DFT results

compound; case; functional; ¹¹⁵In nuclear quadrupole coupling constant [MHz]; quadrupole asymmetry parameter; local spin population from Voronoi analysis [electrons]; s-projected spin magnetization within the atom's PAW sphere [electrons]; p contribution to the site's PAW-sphere spin magnetisation [electrons]; d-projected spin magnetization within the atom's PAW sphere [electrons]
cubic In2O3; nitrogen–nitrogen defect pair (N_O–N_O), charge +1, spin 1/2, about C2 symmetry, nucleus: In with 5 O at 2.11 to 2.24 Å and 1 N at 2.30 Å, 2.3 Å from the atom with the most spin, mean of 2 alike; HSE06 hybrid DFT; -115; 0.73; 0.002; -0.001; 0.001; 0.002